Calculated properties

amorphous In-Ga-Zn oxide (In:Ga:Zn = 1:4:1), O atom (bonded to 1 In and 2 Ga; 2.87 Å from the defect) at an O vacancy holding one H (charge -1; as H on metal; the missing O was bonded to 1 In, 2 Ga and 1 Zn; nearest metals Zn at 2.1 Å, In at 2.2 Å, Ga at 2.2 Å, Ga at 2.8 Å and Zn at 3.1 Å) by DFT-r2SCAN (remark: such values missed their lab check; a learned potential made the glass; it may ionize in a larger cell; metals trap two of the electrons, and in HSE06 such forms are almost never as stable as charge +1) => ¹⁷O quadrupole coupling constant (C_Q) 3.67 MHz, quadrupole asymmetry parameter η 0.78
amorphous In-Ga-Zn oxide (In:Ga:Zn = 2:3:1), O atom (bonded to 1 In, 2 Ga and 1 Zn; 2.77 Å from the defect) at an O vacancy holding one H (charge +1; as H on metal; the missing O was bonded to 1 In and 2 Ga; nearest metals Ga at 1.8 Å, In at 1.9 Å, Ga at 2.8 Å, Ga at 3.3 Å and Ga at 3.4 Å) by HSE06 on r2SCAN geometries (remark: such values missed their lab check; a learned potential made the glass; the sign means little, as η is near 1) => ¹⁷O quadrupole coupling constant (C_Q) -2.67 MHz
amorphous In-Zn oxide (In:Zn = 5:1), O atom (bonded to 2 In and 2 Zn at 1.97 to 2.21 Å), defect-free, quenched sample 5 by DFT-r2SCAN (remark: such values missed their lab check; a learned potential made the glass) => ¹⁷O quadrupole coupling constant (C_Q) 1.76 MHz, quadrupole asymmetry parameter η 0.69
In-Zn-O in the amorphous phase (In:Zn at. ratio 1:5), O atom (bonded to 4 Zn; 2.93 Å from the defect) at interstitial H (charge -1; as a hydroxyl; nearest metals Zn at 2.3 Å, Zn at 2.3 Å, Zn at 2.6 Å, In at 2.6 Å and In at 2.6 Å) by HSE06 on r2SCAN geometries (remark: such values missed their lab check; a learned potential made the glass; metals trap two of the electrons, and in HSE06 such forms are almost never as stable as charge +1; the sign means little, as η is near 1) => ¹⁷O quadrupole coupling constant (C_Q) -2.07 MHz
In-Zn-O in the amorphous phase (In:Zn at. ratio 2:1), O atom (bonded to 4 Zn at 1.89 to 2.03 Å), non-defective cell, melt-quench realization 6 by DFT-r2SCAN (remark: such values missed their lab check; a learned potential made the glass) => ¹⁷O quadrupole coupling constant (C_Q) 3.24 MHz, quadrupole asymmetry parameter η 0.20
In-Zn-O in the amorphous phase (In:Zn at. ratio 1:1), O atom (bonded to 3 In and 1 Zn; 2.86 Å from the defect) at an O vacancy holding two H (charge 0; as two H on metals; the missing O was bonded to 3 In; nearest metals In at 1.9 Å, In at 2.3 Å, In at 2.4 Å, Zn at 3.2 Å and Zn at 3.3 Å) by DFT-r2SCAN (remark: such values missed their lab check; a learned potential made the glass; includes a lasting rearrangement of the glass) => ¹⁷O quadrupole coupling constant (C_Q) 2.03 MHz, quadrupole asymmetry parameter η 0.80
amorphous In-Ga-Zn oxide (In:Ga:Zn = 1:3:2), O atom (bonded to 1 In, 1 Ga and 1 Zn; to 1 In, 2 Ga and 1 Zn without the defect; 2.73 Å from the defect) at an O vacancy with one H 2.6 Å away (charge -1; as H on metal; the missing O was bonded to 1 Ga and 3 Zn; the metals nearest to the vacant site are Ga at 1.5 Å, Zn at 1.7 Å, Zn at 1.8 Å, Zn at 3.0 Å and Ga at 3.3 Å) by HSE06 on r2SCAN geometries (remark: such values missed their lab check; a learned potential made the glass; metals trap two of the electrons, and in HSE06 such forms are almost never as stable as charge +1; the sign means little, as η is near 1) => ¹⁷O quadrupole coupling constant (C_Q) -1.43 MHz
amorphous multicomponent oxide with In, Ga and Zn cations in a mole ratio of 4:1:1, O atom (bonded to 3 In and 1 Zn; 2.67 Å from the defect) at an O vacancy (charge +2; the missing O was bonded to 4 In; nearest metals In at 2.2 Å, In at 2.5 Å, In at 2.5 Å, In at 2.6 Å and In at 3.1 Å) by HSE06 on r2SCAN geometries (remark: such values missed their lab check; a learned potential made the glass) => ¹⁷O quadrupole coupling constant (C_Q) -2.36 MHz
In-Ga-O in the amorphous phase (In:Ga at. ratio 2:1), O atom (bonded to 2 In and 1 Ga; 3.58 Å from the defect) at an O vacancy (charge 0; the missing O was bonded to 1 In and 2 Ga; nearest metals In at 1.8 Å, Ga at 1.8 Å, Ga at 2.7 Å, Ga at 3.0 Å and In at 3.6 Å) by LAK on r2SCAN geometries (remark: such values missed their lab check; a learned potential made the glass; the structure isn't a minimum in HSE06; it may ionize in a larger cell; the sign means little, as η is near 1) => ¹⁷O quadrupole coupling constant (C_Q) 4.60 MHz
amorphous Ga-Zn oxide (Ga:Zn = 5:1), O atom (neighbours Ga at 1.81 Å (which has 4 O), Ga at 1.83 Å (5 O), Zn at 2.12 Å (5 O); 2.91 Å from the defect) at an O vacancy holding one H (charge +1; as H on metal; the missing O was bonded to 3 Ga; nearest metals Ga at 1.7 Å, Ga at 2.7 Å, Ga at 2.8 Å, Ga at 3.1 Å and Ga at 3.4 Å) by HSE06 on r2SCAN geometries (remark: such values missed their lab check; a learned potential made the glass) => ¹⁷O quadrupole coupling constant (C_Q) -5.29 MHz, quadrupole asymmetry parameter η 0.81
In-Ga-O in the amorphous phase (In:Ga at. ratio 1:2), O atom (bonded to 3 Ga; 2.58 Å from the defect) at interstitial H (charge -1; as H on metal; nearest metals Ga at 1.5 Å, Ga at 2.5 Å, Ga at 3.0 Å, Ga at 3.1 Å and Ga at 3.3 Å) by LAK on r2SCAN geometries (remark: such values missed their lab check; a learned potential made the glass; usually not the lowest form at this charge) => ¹⁷O quadrupole coupling constant (C_Q) 5.47 MHz
amorphous Ga-Zn oxide (Ga:Zn = 1:2), O atom (bonded to 2 Ga and 1 Zn; 3.22 Å from the defect) at an O vacancy holding one H (charge -1; as H on metal; the missing O was bonded to 1 Ga and 3 Zn; nearest metals Ga at 1.7 Å, Zn at 1.9 Å, Zn at 2.1 Å, Zn at 2.3 Å and Ga at 3.5 Å) by LAK on r2SCAN geometries (remark: such values missed their lab check; a learned potential made the glass; metals trap two of the electrons, and in HSE06 such forms are almost never as stable as charge +1) => ¹⁷O quadrupole coupling constant (C_Q) 3.86 MHz
In-Ga-O in the amorphous phase (In:Ga at. ratio 1:5), O atom (bonded to 1 In and 2 Ga; 2.40 Å from the defect) at an O vacancy (charge 0; the missing O was bonded to 3 Ga; nearest metals Ga at 1.5 Å, Ga at 1.5 Å, Ga at 3.4 Å, Ga at 3.7 Å and Ga at 3.7 Å) by DFT-r2SCAN (remark: such values missed their lab check; a learned potential made the glass; includes a lasting rearrangement of the glass) => ¹⁷O quadrupole coupling constant (C_Q) 4.03 MHz, quadrupole asymmetry parameter η 0.72
amorphous multicomponent oxide with In, Ga and Zn cations in a mole ratio of 5:1:3, O atom (bonded to 1 In, 1 Ga and 2 Zn; 3.00 Å from the defect) at an O vacancy holding one H (charge -1; as H on metal; the missing O was bonded to 3 In and 1 Zn; nearest metals In at 1.6 Å, In at 2.0 Å, Zn at 2.1 Å, In at 2.7 Å and In at 3.4 Å) by LAK on r2SCAN geometries (remark: such values missed their lab check; a learned potential made the glass; it may ionize in a larger cell; metals trap two of the electrons, and in HSE06 such forms are almost never as stable as charge +1) => ¹⁷O quadrupole coupling constant (C_Q) -2.46 MHz
Ga-Zn-O in the amorphous phase (Ga:Zn at. ratio 2:1), O atom (bonded to 3 Ga and 1 Zn; 3.28 Å from the defect) at interstitial H (charge +1; as a hydroxyl; nearest metals Ga at 2.4 Å, Ga at 2.5 Å, Zn at 2.5 Å, Ga at 2.6 Å and Ga at 3.4 Å) by HSE06 on r2SCAN geometries (remark: such values missed their lab check; a learned potential made the glass; includes a lasting rearrangement of the glass; the sign means little, as η is near 1) => ¹⁷O quadrupole coupling constant (C_Q) 2.34 MHz
amorphous In-Ga-Zn oxide (In:Ga:Zn = 2:1:3), O atom (bonded to 2 In and 1 Ga; to 2 In, 1 Ga and 1 Zn without the defect; 3.03 Å from the defect) at interstitial H (charge -1; as H on metal; nearest metals Zn at 1.6 Å, Zn at 1.7 Å, Ga at 2.5 Å, Zn at 2.5 Å and Ga at 3.0 Å) by LAK on r2SCAN geometries (remark: such values missed their lab check; a learned potential made the glass; usually not the lowest form at this charge; the sign means little, as η is near 1) => ¹⁷O quadrupole coupling constant (C_Q) -3.98 MHz
Ga-Zn-O in the amorphous phase (Ga:Zn at. ratio 1:1), O atom (bonded to 2 Ga and 1 Zn; 3.69 Å from the defect) at an O vacancy (charge +2; the missing O was bonded to 2 Ga and 1 Zn; nearest metals Zn at 1.5 Å, Ga at 2.1 Å, Ga at 2.9 Å, Zn at 3.1 Å and Ga at 3.3 Å) by LAK on r2SCAN geometries (remark: such values missed their lab check; a learned potential made the glass; includes a lasting rearrangement of the glass) => ¹⁷O quadrupole coupling constant (C_Q) 4.75 MHz
amorphous multicomponent oxide with In, Ga and Zn cations in a mole ratio of 3:2:1, O atom (bonded to 1 In, 1 Ga and 2 Zn; 2.68 Å from the defect) at an O vacancy holding one H (charge +1; as H on metal; the missing O was bonded to 1 In, 1 Ga and 2 Zn; nearest metals In at 2.0 Å, Zn at 2.1 Å, Zn at 2.3 Å, Ga at 2.5 Å and In at 3.6 Å) by HSE06 on r2SCAN geometries (remark: such values missed their lab check; a learned potential made the glass; includes a lasting rearrangement of the glass) => ¹⁷O quadrupole coupling constant (C_Q) -4.11 MHz
In-Ga-O in the amorphous phase (In:Ga at. ratio 3:1), O atom (bonded to 3 In and 1 Ga; 2.70 Å from the defect) at an O vacancy holding two H (charge +2; as one H on metal and a hydroxyl; the missing O was bonded to 3 In and 1 Ga; nearest metals Ga at 2.0 Å, In at 2.1 Å, In at 2.2 Å, In at 2.4 Å and In at 3.6 Å) by HSE06 on r2SCAN geometries (remark: such values missed their lab check; a learned potential made the glass) => ¹⁷O quadrupole coupling constant (C_Q) -2.20 MHz
amorphous In2O3, O atom (bonded to 3 In; 3.14 Å from the defect) at interstitial H (charge +1; as a hydroxyl; nearest metals In at 2.6 Å, In at 2.7 Å, In at 2.8 Å, In at 2.9 Å and In at 2.9 Å) by HSE06 on r2SCAN geometries (remark: such values missed their lab check; a learned potential made the glass) => ¹⁷O quadrupole coupling constant (C_Q) 4.10 MHz
amorphous multicomponent oxide with In, Ga and Zn cations in a mole ratio of 2:1:2, O atom (bonded to 2 In, 1 Ga and 1 Zn; 3.18 Å from the defect) at interstitial H (charge -1; as a hydroxyl; nearest metals In at 2.6 Å, Zn at 2.6 Å, Zn at 2.6 Å, In at 2.7 Å and In at 2.8 Å) by HSE06 on r2SCAN geometries (remark: such values missed their lab check; a learned potential made the glass; it may ionize in a larger cell; metals trap two of the electrons, and in HSE06 such forms are almost never as stable as charge +1) => ¹⁷O quadrupole coupling constant (C_Q) -3.88 MHz
amorphous multicomponent oxide with In, Ga and Zn cations in a mole ratio of 1:2:1, O atom (bonded to 1 In, 1 Ga and 1 Zn; 3.59 Å from the defect) at an O vacancy (charge +2; the missing O was bonded to 1 In, 1 Ga and 1 Zn; nearest metals In at 2.1 Å, Zn at 2.3 Å, Ga at 2.6 Å, Ga at 3.7 Å and Ga at 3.9 Å) by LAK on r2SCAN geometries (remark: such values missed their lab check; a learned potential made the glass) => ¹⁷O quadrupole coupling constant (C_Q) 5.51 MHz
In-Zn-O in the amorphous phase (In:Zn at. ratio 1:2), O atom (bonded to 2 In and 2 Zn; 2.78 Å from the defect) at an O vacancy holding one H (charge -1; as H on metal; the missing O was bonded to 2 In and 2 Zn; nearest metals In at 1.9 Å, Zn at 2.1 Å, Zn at 2.1 Å, In at 2.2 Å and Zn at 3.5 Å) by LAK on r2SCAN geometries (remark: such values missed their lab check; a learned potential made the glass; it may ionize in a larger cell; metals trap two of the electrons, and in HSE06 such forms are almost never as stable as charge +1) => ¹⁷O quadrupole coupling constant (C_Q) 3.72 MHz
amorphous In-Ga-Zn oxide (In:Ga:Zn = 1:1:4), O atom (bonded to 1 Ga and 3 Zn; 3.60 Å from the defect) at interstitial H (charge +1; as a hydroxyl; nearest metals Zn at 2.4 Å, Ga at 2.4 Å, Zn at 2.6 Å, In at 2.7 Å and Ga at 3.3 Å) by HSE06 on r2SCAN geometries (remark: such values missed their lab check; a learned potential made the glass; includes a lasting rearrangement of the glass; the sign means little, as η is near 1) => ¹⁷O quadrupole coupling constant (C_Q) 3.56 MHz